| Compound | Case | Method | Remark | Result |
|---|---|---|---|---|
| thermal ALD TiSi2 from TiBr4 + SiH3N(CH3)2 (in that order) on Si/Ti-terminated C54-TiSi2(131), a < b < c convention | doses: 10 Pa for 2 s then 100 Pa for 10 s, with 5 s purges | a mean-field microkinetic model on rev-vdW-DF2 (worse than guessing on published processes) | this model missed its lab check; saturation is unsure, as dense layers rebuild the surface; no growth of TiSi2, with solid C favoured; that may be false, as this functional puts deposition too far uphill | net Si deposition per ALD cycle at 200 °C 0.00 atoms/nm²; net Ti deposition per ALD cycle at 200 °C 0.00 atoms/nm²; net Si deposition per ALD cycle at 400 °C 0.00 atoms/nm²; net Ti deposition per ALD cycle at 400 °C 0.00 atoms/nm² |
| thermal ALD of Ti5Si3 on Si/Ti-terminated Ti5Si3(0001) from TiCpCl3, then SiH4 | doses: 10 Pa for 2 s then 100 Pa for 10 s, with 5 s purges | a mean-field microkinetic model on optB88-vdW//rev-vdW-DF2 (worse than guessing on published processes) | this model missed its lab check; the model has no sink for the precursor's carbon, so any that stays limits growth; no growth of Ti5Si3; that may be false, as this functional puts deposition too far uphill | net Si deposition per ALD cycle at 100 °C 0.00 atoms/nm²; net Ti deposition per ALD cycle at 100 °C 0.00 atoms/nm² |